First-principles data

At the LAK on r²SCAN geometries level, an O atom (bonded to 1 In and 3 Zn; 3.06 Å from the defect) at an O vacancy (charge +2; the missing O was bonded to 1 In, 1 Ga and 2 Zn; nearest metals Zn at 2.0 Å, Ga at 2.1 Å, In at 2.3 Å, Zn at 2.8 Å and Zn at 3.0 Å) in amorphous oxide with a metal composition of In:Ga:Zn = 5:1:6 (remark: such values missed their lab check; a learned potential made the glass) shows a C_Q (e²qQ/h) of ¹⁷O of 1.48 MHz. At the LAK on r²SCAN geometries level, an O atom (bonded to 2 Ga and 1 Zn at 1.82 to 1.99 Å) in melt-quenched amorphous InGaZnO4 (quench rate 3 K/ps) (defect-free, melt-quenched sample 5) (remark: such values missed their lab check; a learned potential made the glass) shows a C_Q (e²qQ/h) of ¹⁷O of 3.87 MHz. At the LAK on r²SCAN geometries level, an O atom (bonded to 2 Ga and 1 Zn; 3.29 Å from the defect) at interstitial H (charge +1; as a hydroxyl; nearest metals Ga at 2.4 Å, Ga at 2.4 Å, Zn at 2.4 Å, Ga at 2.7 Å and Zn at 2.9 Å) in amorphous oxide with a metal composition of In:Ga:Zn = 1:2:1 (remark: such values missed their lab check; a learned potential made the glass) shows a C_Q (e²qQ/h) of ¹⁷O of -5.13 MHz. At the r²SCAN level, an O atom (bonded to 2 In and 1 Zn; 3.24 Å from the defect) at an O vacancy (charge 0; the missing O was bonded to 1 In, 1 Ga and 1 Zn; nearest metals Ga at 1.6 Å, Zn at 1.7 Å, In at 2.3 Å, In at 3.0 Å and Zn at 3.1 Å) in amorphous oxide with a metal composition of In:Ga:Zn = 4:2:3 (remark: such values missed their lab check; a learned potential made the glass) shows a C_Q (e²qQ/h) of ¹⁷O of 5.62 MHz and an electric field gradient asymmetry parameter of 0.38. According to LAK on r²SCAN geometries, an O atom (bonded to 3 Ga; 3.55 Å from the defect) (the higher in coupling of 2 such) at interstitial H (charge +1; as a hydroxyl; nearest metals Ga at 2.4 Å, Ga at 2.5 Å, Ga at 2.6 Å, Ga at 2.6 Å and Ga at 2.7 Å) in Ga2O3 (amorphous) (remark: such values missed their lab check; a learned potential made the glass) has a C_Q (e²qQ/h) of ¹⁷O of 5.74 MHz. According to r²SCAN, an O atom (bonded to 4 In; 3.33 Å from the defect) at an O vacancy (charge 0; the missing O was bonded to 2 In and 1 Ga; nearest metals In at 1.6 Å, In at 1.8 Å, Ga at 2.8 Å, In at 3.2 Å and In at 3.9 Å) in amorphous oxide with a metal composition of In:Ga:Zn = 4:1:1 (remark: such values missed their lab check; a learned potential made the glass; includes a lasting rearrangement of the glass) has a C_Q (e²qQ/h) of ¹⁷O of 2.95 MHz and an electric field gradient asymmetry parameter of 0.50. At the HSE06 on r²SCAN geometries level, an O atom (bonded to 3 Ga and 1 Zn; 2.67 Å from the defect) at an O vacancy holding one H (charge -1; as H on metal; the missing O was bonded to 3 Ga; nearest metals Ga at 1.5 Å, Ga at 1.7 Å, Ga at 2.1 Å, Ga at 3.2 Å and Ga at 3.4 Å) in amorphous GaZnO_x (Ga/Zn = 5/1) (remark: such values missed their lab check; a learned potential made the glass; metals trap two of the electrons, and in HSE06 such forms are almost never as stable as charge +1) shows a C_Q (e²qQ/h) of ¹⁷O of 4.43 MHz. According to LAK on r²SCAN geometries, an O atom (bonded to 3 Ga at 1.84 to 1.94 Å) in amorphous oxide with a metal composition of In:Ga:Zn = 1:3:2 (defect-free, melt-quenched sample 3) (remark: such values missed their lab check; a learned potential made the glass) has a C_Q (e²qQ/h) of ¹⁷O of 4.08 MHz. According to r²SCAN, an O atom (bonded to 4 Zn; 3.84 Å from the defect) at interstitial H (charge +1; as a hydroxyl; nearest metals Zn at 2.5 Å, Zn at 2.6 Å, Zn at 2.6 Å, Zn at 2.7 Å and Zn at 2.7 Å) in amorphous InZnO_x (In/Zn = 1/1) (remark: such values missed their lab check; a learned potential made the glass; the structure isn't a minimum in HSE06; includes a lasting rearrangement of the glass) has a C_Q (e²qQ/h) of ¹⁷O of 0.93 MHz and an electric field gradient asymmetry parameter of 0.51. According to r²SCAN with semicore states, an O atom (bonded to 2 In and 1 Ga at 1.84 to 2.23 Å) in amorphous InGaO_x (In/Ga = 1/1) (defect-free, melt-quenched sample 2) (remark: such values missed their lab check; a learned potential made the glass; the sign means little, as η is near 1) has a C_Q (e²qQ/h) of ¹⁷O of 4.17 MHz. At the r²SCAN level, an O atom (bonded to 2 In and 2 Ga; 3.21 Å from the defect) at interstitial H (charge -1; as a hydroxyl; nearest metals Ga at 2.3 Å, Ga at 2.5 Å, In at 2.7 Å, Ga at 2.9 Å and In at 3.1 Å) in amorphous In-Ga oxide (In:Ga = 1:2) (remark: such values missed their lab check; a learned potential made the glass; metals trap two of the electrons, and in HSE06 such forms are almost never as stable as charge +1) shows a C_Q (e²qQ/h) of ¹⁷O of -1.20 MHz and an electric field gradient asymmetry parameter of 0.80. At the r²SCAN level, an O atom (bonded to 4 In; 3.44 Å from the defect) at an O vacancy holding one H (charge +1; as H on metal; the missing O was bonded to 3 In; nearest metals In at 2.0 Å, In at 2.1 Å, In at 2.2 Å, In at 3.7 Å and In at 3.7 Å) in amorphous In-Ga oxide (In:Ga = 3:1) (remark: such values missed their lab check; a learned potential made the glass) shows a C_Q (e²qQ/h) of ¹⁷O of -1.24 MHz and an electric field gradient asymmetry parameter of 0.41. At the HSE06 on r²SCAN geometries level, an O atom (bonded to 2 In and 1 Ga at 1.83 to 2.11 Å) in amorphous In-Ga-Zn oxide (In:Ga:Zn = 3:2:1) (defect-free, quenched sample 1) (remark: such values missed their lab check; a learned potential made the glass; the sign means little, as η is near 1) shows a C_Q (e²qQ/h) of ¹⁷O of -4.52 MHz. According to HSE06 on r²SCAN geometries, an O atom (bonded to 1 In and 3 Zn; 3.41 Å from the defect) at an O vacancy (charge +2; the missing O was bonded to 4 Zn; nearest metals Zn at 2.4 Å, Zn at 2.5 Å, Zn at 2.6 Å, Zn at 2.6 Å and Zn at 3.3 Å) in amorphous In-Zn oxide (In:Zn = 1:3) (remark: such values missed their lab check; a learned potential made the glass; includes a lasting rearrangement of the glass) has a C_Q (e²qQ/h) of ¹⁷O of 2.92 MHz. At the LAK on r²SCAN geometries level, an O atom (bonded to 2 In and 2 Zn; 3.85 Å from the defect) at an O vacancy (charge +2; the missing O was bonded to 3 In; nearest metals In at 2.1 Å, In at 2.2 Å, In at 2.6 Å, In at 2.7 Å and Zn at 3.6 Å) in amorphous oxide with a metal composition of In:Ga:Zn = 3:1:2 (remark: such values missed their lab check; a learned potential made the glass; the sign means little, as η is near 1) shows a C_Q (e²qQ/h) of ¹⁷O of 1.82 MHz. At the HSE06 on r²SCAN geometries level, an O atom (bonded to 4 In; 2.75 Å from the defect) at an O vacancy (charge 0; the missing O was bonded to 4 In; nearest metals In at 1.8 Å, In at 2.2 Å, In at 2.9 Å, In at 3.0 Å and In at 3.1 Å) in In2O3 (amorphous) (remark: such values missed their lab check; a learned potential made the glass; it may ionize in a larger cell; includes a lasting rearrangement of the glass) shows a C_Q (e²qQ/h) of ¹⁷O of -1.76 MHz.